First-principles data

When the recoil ejection of NH from the surface of restructured a-Si3N4 with NH2 and NH (10.53 eV of recoil energy imparted along the outward normal to the entire NH moiety, attached via 2 N–Si bonds with its N lying 2.12 Å beneath the topmost atom, 1.16 nm² simulation cell, 0 K, single run) is calculated with r2SCAN molecular dynamics (remark: a learned potential made the glass), the upward displacement of the NH after 4.76 fs is 0.54 Å, the upward displacement of the NH after 10.19 fs is 1.06 Å, the upward displacement of the NH after 16.77 fs is 1.56 Å, the upward displacement of the NH after 24.98 fs is 2.06 Å, the upward displacement of the NH after 33.95 fs is 2.52 Å and the upward displacement of the NH after 44.98 fs is 3.01 Å.